| Formula | Space group | Case | Method | Remark | Result |
|---|---|---|---|---|---|
| Ba4IrCuZn2 | P-6m2 | - | PET-OMat-S (machine-learned potential) | - | volume 38.3 Å³ per atom |
| SrCaGaSi | Amm2 | Na substituting for Ca, site fraction 1/7 | DFT (r2SCAN) | - | substitution energy 1.06 eV |
| CoPt2Ni4 | R3m | (11-20) surface, 6.5 Å film | DFT (LDA) | doubtful: it includes the strain energy of another functional's geometry | surface energy 2.90 J/m² |
| BaGaAl | P-6m2 | (11-20) facet, 13.3 Å thick | PBEsol+D3(BJ) | doubtful: it includes the strain energy of another functional's geometry | surface energy 1.11 J/m² |
| CdZn2STe2 | C222 | - | PET-OMat-S (machine-learned potential) | - | volume 25.3 Å³ per atom |
| RuFeSi | Cmcm | - | rVV10+SOC | - | density of states within about 0.2 eV of the Fermi level 0.911 states/eV per atom; largest spin moment on one atom 1.662 μB; largest orbital moment on one atom, in size 0.044 μB |
| Ca2AlNbO6 | P21/c | (010) surface, 10.8 Å film | hybrid DFT (HSE06) | - | surface energy 1.41 J/m² |
| CaAu6Zn6 | P6/mmm | neutral N interstitial, 39-site supercell, all Δμ = 0 relative to the elemental phases | hybrid DFT (HSE06) | doubtful: it includes the strain energy of another functional's geometry | defect formation energy 2.94 eV |
| Ba2TaN3 | C2/c | - | DFT (r2SCAN) | - | volume 20.3 Å³ per atom |
| MnNi3 | P63/mmc | (0001) facet, 8.1 Å thick | hybrid DFT (HSE06) | - | density of states within about 0.2 eV of the Fermi level 0.287 states/eV per atom; spin polarisation near the Fermi level 3.85 %; largest spin moment on one atom 4.182 μB |
| Hf3Mn2Ag | P4/mmm | (110) facet, 6.6 Å thick | WC | - | work function 3.75 eV |
| MnPd14Ga | P4/mmm | Zn substituting for Pd (site 2 of 5), site fraction 1/28 | v2-sregTM | - | density of states within about 0.4 eV of the Fermi level 1.024 states/eV per atom; spin polarisation near the Fermi level -4.80 %; largest spin moment on one atom 3.938 μB |
| Sr3Ga2GeSi | C2 | Zn substituting for Ge, site fraction 1/5 | DFT-PBEsol | - | density of states within about 0.4 eV of the Fermi level 0.392 states/eV per atom |
| K2NaCdF6 | I4/m | Hg substituting for Cd, site fraction 1/4 | hybrid DFT (HSE06) | - | density of states within about 0.4 eV of the Fermi level 0.499 states/eV per atom |
| Zr6CN2 | P-31m | - | DFT (r2SCAN) | - | energy of formation -1.15 eV per atom |
| Mg2ZnN2 | I4/mmm | (110) facet, 8.8 Å thick | HSE03 | - | ionization potential 4.75 eV |
| Ba2ZnAsSb | P21/m | (010) facet, 11.5 Å thick | hybrid DFT (HSE06) | - | calculated band gap 1.23 eV |
| Sr2Au4AgSn3 | P-4m2 | neutral Sr-on-Sn antisite (5-fold site), 30-site supercell, all Δμ = 0 relative to the elemental phases | DFT-PBEsol | - | defect formation energy 0.67 eV |
| K3MoO3F3 | R3 | Cl substituting for O, site fraction 1/12 | DFT-PBEsol | - | net spin moment of the cell 1 μB |
| TiBr2 | - | vanadium substituting for Ti in a sheet, dopant: V, 25% | DFT (LDA) | doubtful: the cells may be in different spin or electronic states, so their differences needn't come from the stated change | ionization potential 4.27 eV |
| Ag7In3 | C2/m | (110) surface, 8.1 Å film | SevenNet-l3i5 (machine-learned potential) | - | surface energy 0.65 J/m² |
| WIr2Ga | P4/mmm | - | DFT (LDA) | - | density of states within about 0.2 eV of the Fermi level 0.370 states/eV per atom; mean Fermi velocity 6.520 10⁵ m/s |
| Hf8Al4CN3 | P-3m1 | - | MVS | - | density of states within about 0.4 eV of the Fermi level 0.300 states/eV per atom |
| Ni4Au2Si7 | C2/m | (001) facet, 22.4 Å thick | DFT (r2SCAN) | - | mean distance to the nearest neighbour 2.316 Å; distance between the film's outermost nuclei 21.01 Å; shortest distance between two atoms 2.230 Å |